DFT results

Formula	Space group	Case	Functional	Remark	Isotropic ²⁹Si hyperfine parameter A$_{iso}$ [MHz]	b(²⁹Si) (A∥ = a + 2b) [MHz]
diamond cubic elemental silicon	Fd-3m	complex of germanium at a substitutional site and iron at an interstitial site, charge +1, spin 3/2, about Cs symmetry, nucleus: Si with 4 Si at 2.35 to 2.39 Å and 1 Fe at 2.78 Å, 2.78 Å from the atom with the most spin, mean of 2 alike	DD-PBE0 on HSE06 geometries	the isotropic part lacks core polarization	-4.88	0.76